Computed values

HSE06 predicts that interstitial H near the Si₃N₄/Al₀.₂₅Ga₀.₇₅N interfaces on both polar faces (5.0 Å into the amorphous Si3N4 from interface 1, the metal face, (0001), of Al0.25Ga0.75N against Si3N4, bonded to 1 N at charge +1, bonded to 1 Si at charge -1) (remark: one site in one model; shallow levels aren't counted; its depth differs with its charge) has a stable charge state q at E_F = E_V (Al₀.₂₅Ga₀.₇₅N) of 1 e and a thermodynamically stable charge state at E_F = E_CBM in Al₀.₂₅Ga₀.₇₅N of -1 e.

r2SCAN gives interstitial H near the interface of Al2O3 on Al0.25Ga0.75N(0001) (5.0 Å into the Al0.25Ga0.75N from interface 2, the N face, (000-1), of Al0.25Ga0.75N against Al2O3, bonded to 1 Ga + 1 N at charge +1, bonded to 1 Al + 2 Ga at charge -1) (remark: one site in one model; shallow levels aren't counted) a stable charge state q at E_F = E_V (Al₀.₂₅Ga₀.₇₅N) of 1 e and a thermodynamically stable charge state at E_F = E_CBM in Al₀.₂₅Ga₀.₇₅N of -1 e.